DFT results

rev-vdW-DF2 gives Al_6/Ge(100)-p(2×2), clean, asymmetric dimers (lowest form found, unreacted with the surface) (remark: the same calculation in r2SCAN+rVV10 missed its lab check; may include a change of the surface itself; a larger cell may hold a lower, longer shape; the flat form isn't level) a binding energy per atom relative to isolated adatoms (positive = bound) of 0.50 eV, an excess energy per atom relative to the bulk metal of 0.22 eV, a per-atom atomisation energy of the adsorbed cluster into gas-phase atoms, leaving the clean slab of 3.13 eV, an energy cost of dividing into two surface-bound clusters with 4 and 2 atoms of -0.21 eV and an energy cost of dividing into two surface-bound clusters with 3 and 3 atoms of -0.24 eV.
rev-vdW-DF2 predicts that AlH2(CH3)* → AlH(CH3)* + H* on Al/Co-terminated CoAl(110) (remark: this method puts whole depositions too far uphill) has a reaction energy at infinite separation of the adsorbed species of -0.17 eV.